Calculated properties

formula & theory & remark & result \\
\hline
AlxGa1−xN (x = 0.625)/AlxGa1−xN (x = 0.875) heterostructure, pseudomorphic on AlN(0001) & HSE06 with spin–orbit coupling & this method failed a lab check: barrier for holes & valence band offset (Al0.625Ga0.375N relative to Al0.875Ga0.125N) 0.244 eV \\
β-Al1.25In0.5Ga0.25O3/β-(AlxIn1−x)2O3 (x = 0.75) heterostructure, pseudomorphic on β-Al0.5Ga1.5O3(001) & a dielectric-dependent hybrid with spin–orbit coupling & this method failed a lab check: barrier for holes & valence band offset (β-Al1.25In0.5Ga0.25O3 relative to β-Al1.5In0.5O3) 0.166 eV \\
InP/Cd0.1875Mg0.8125S0.125Se0.875 heterostructure, pseudomorphic on InP(110) & HSE06 with spin–orbit coupling & - & valence band offset (InP relative to Cd0.1875Mg0.8125S0.125Se0.875) 1.193 eV; calculated band gap of InP 1.384 eV; calculated band gap of Cd0.1875Mg0.8125S0.125Se0.875 3.072 eV \\
PbHfO3/KNbO3 on PbHfO3(001) & a dielectric-dependent hybrid with spin–orbit coupling & - & valence band offset (PbHfO3 relative to KNbO3) 0.469 eV; calculated band gap of PbHfO3 3.484 eV; calculated band gap of KNbO3 2.670 eV \\